Calculated properties

Nb2BiH2Te (space group R3m) by DFT-PBE -> density ρ 7.64 g cm⁻³, energy relative to competing phases 84 meV atom⁻¹, cohesive energy 4.09 eV atom⁻¹, density of states at the Fermi level 0.43 per eV per atom
K2W3O9(TeO3) (space group P21/c) by DFT-r2SCAN -> density ρ 5.79 g cm⁻³, energy relative to competing phases -5 meV atom⁻¹, cohesive energy 5.61 eV atom⁻¹
CaAl2Te4 (space group I422) by r2SCAN+rVV10 -> density ρ 4.58 g cm⁻³, energy relative to competing phases 27 meV atom⁻¹, cohesive energy 3.72 eV atom⁻¹
ruthenarsenite (ruthenium arsenide) by DFT-r2SCAN -> density ρ 9.60 g cm⁻³, energy relative to competing phases 32 meV atom⁻¹, cohesive energy 4.89 eV atom⁻¹, density of states at the Fermi level 0.18 per eV per atom
WO2Cl2 (tungsten dichloride dioxide) (space group Cc) by r2SCAN+D4 -> density ρ 4.56 g cm⁻³, energy relative to competing phases -23 meV atom⁻¹; vs experiment: WO2Cl2 (phase not stated): density 4.67 g/cm³
ordered Ba0.5Sr0.5C2 (space group C2) by DFT-r2SCAN -> density ρ 3.56 g cm⁻³, cohesive energy 5.82 eV atom⁻¹
W2O3N2 (space group P2/c) by DFT-r2SCAN -> density ρ 7.88 g cm⁻³, energy relative to competing phases 134 meV atom⁻¹, cohesive energy 6.26 eV atom⁻¹
Cs2SiI4 (space group Fmm2) by r2SCAN+rVV10 -> density ρ 4.20 g cm⁻³, cohesive energy 2.81 eV atom⁻¹
NaGa2 (space group P4/nmm) by DFT-PBE -> density ρ 4.07 g cm⁻³, cohesive energy 2.22 eV atom⁻¹, density of states at the Fermi level 0.32 per eV per atom
K2Al2Sb2O7 (space group P-3m1) by DFT-r2SCAN -> density ρ 3.64 g cm⁻³, cohesive energy 4.94 eV atom⁻¹
LaYSc (space group R3m) by DFT-r2SCAN -> density ρ 4.82 g cm⁻³, energy relative to competing phases 70 meV atom⁻¹, density of states at the Fermi level 1.27 per eV per atom
Na3LiBe2F8 (space group C2/c) by DFT-r2SCAN -> density ρ 2.77 g cm⁻³, energy relative to competing phases 6 meV atom⁻¹, cohesive energy 4.66 eV atom⁻¹
Ba2Ge5Si3O18 (space group P-6) by r2SCAN+rVV10 -> density ρ 4.47 g cm⁻³, energy relative to competing phases 16 meV atom⁻¹, cohesive energy 5.75 eV atom⁻¹
In6WO12 (space group R-3) by DFT-r2SCAN -> density ρ 7.55 g cm⁻³, energy relative to competing phases 7 meV atom⁻¹, cohesive energy 4.91 eV atom⁻¹
Na2BaSnS4 (space group I-42m) by r2SCAN+rVV10 -> density ρ 3.42 g cm⁻³, cohesive energy 3.94 eV atom⁻¹; vs experiment: Na2BaSnS4 (tetragonal, I-42d): density 3.498 g/cm³ (single crystal, calculated from X-ray cell)
Ag2Hg5Al4Se12 (space group P21) by r2SCAN+rVV10 -> density ρ 6.23 g cm⁻³, energy relative to competing phases 24 meV atom⁻¹, cohesive energy 3.06 eV atom⁻¹
YSc2Se3I3 (space group Pmmn) by r2SCAN+rVV10 -> density ρ 4.53 g cm⁻³, energy relative to competing phases 24 meV atom⁻¹, cohesive energy 4.60 eV atom⁻¹
Al8C3N4 (space group R-3m) by r2SCAN+rVV10 -> density ρ 3.11 g cm⁻³, energy relative to competing phases 116 meV atom⁻¹, cohesive energy 5.70 eV atom⁻¹, density of states at the Fermi level 0.09 per eV per atom; vs experiment: density 3.05 g/cm³
Cs2BH4 (space group P3m1) by r2SCAN+rVV10 -> density ρ 2.25 g cm⁻³, energy relative to competing phases 24 meV atom⁻¹, cohesive energy 2.84 eV atom⁻¹, density of states at the Fermi level 0.17 per eV per atom
Lu2Pd2Sn (space group P4/mbm) by DFT-r2SCAN -> density ρ 10.91 g cm⁻³, energy relative to competing phases -8 meV atom⁻¹, cohesive energy 4.96 eV atom⁻¹, density of states at the Fermi level 0.486 per eV per atom
TlTe2 (space group P-3m1) by DFT-PBEsol -> density ρ 8.31 g cm⁻³, density of states at the Fermi level 0.61 per eV per atom
RbFeS2 (space group C2/c) by r2SCAN+rVV10 -> density ρ 3.27 g cm⁻³, cohesive energy 4.03 eV atom⁻¹; vs experiment: density 3.21 g/cm³ (X-ray density, X-ray diffraction)
ZrTaB4 (space group P6/mmm) by DFT-r2SCAN -> density ρ 9.05 g cm⁻³, cohesive energy 7.29 eV atom⁻¹, density of states at the Fermi level 0.21 per eV per atom
LiGeBr3 (space group Pnma) by r2SCAN+rVV10 -> density ρ 4.19 g cm⁻³, energy relative to competing phases 3 meV atom⁻¹, cohesive energy 3.05 eV atom⁻¹
LiV2Os (space group F-43m) by DFT-r2SCAN -> density ρ 9.55 g cm⁻³, energy relative to competing phases 392 meV atom⁻¹, cohesive energy 4.69 eV atom⁻¹, density of states at the Fermi level 0.87 per eV per atom
Th3Sb4 (space group I-43d) by DFT-r2SCAN -> density ρ 9.26 g cm⁻³, energy relative to competing phases -85 meV atom⁻¹, cohesive energy 5.09 eV atom⁻¹
NaMgPO4 (sodium magnesium phosphate) (space group I-4) by r2SCAN+rVV10 -> density ρ 2.50 g cm⁻³, energy relative to competing phases 100 meV atom⁻¹, cohesive energy 5.20 eV atom⁻¹
Li2Ag (space group P6/mmm) by DFT-r2SCAN -> density ρ 4.18 g cm⁻³, energy relative to competing phases 10 meV atom⁻¹, cohesive energy 2.14 eV atom⁻¹, density of states at the Fermi level 0.32 per eV per atom
Ag2CdGeS4 (space group Pna21) by r2SCAN+rVV10 -> density ρ 4.84 g cm⁻³, energy relative to competing phases -12 meV atom⁻¹, cohesive energy 3.44 eV atom⁻¹; vs experiment: density 4.827 g/cm³ (orthorhombic, Pna2_1, X-ray density)
ZrNbSb (space group P4/nmm) by DFT-PBE -> density ρ 8.00 g cm⁻³, energy relative to competing phases 15 meV atom⁻¹, cohesive energy 5.80 eV atom⁻¹, density of states at the Fermi level 0.65 per eV per atom
SmCd2 (space group P6/mmm) by DFT-r2SCAN -> density ρ 8.26 g cm⁻³, energy relative to competing phases -38 meV atom⁻¹, density of states at the Fermi level 0.77 per eV per atom
Zr3Os (space group P4/mmm) by DFT-r2SCAN -> density ρ 9.52 g cm⁻³, energy relative to competing phases 41 meV atom⁻¹, cohesive energy 6.57 eV atom⁻¹, density of states at the Fermi level 0.83 per eV per atom